Computed values

According to DFT-LDA, hexagonal ZrN(10-10) surface [P63/mmc] (film thickness 5.5 Å) (remark: doubtful: it includes the strain energy of another functional's geometry) has a specific surface energy of 1.9 J/m^2.

At the SevenNet-0 (machine-learned potential) level, pseudobrookite-type Ti3O5(001) surface (film thickness 9.7 Å) shows a specific surface energy of 1.0 J/m^2.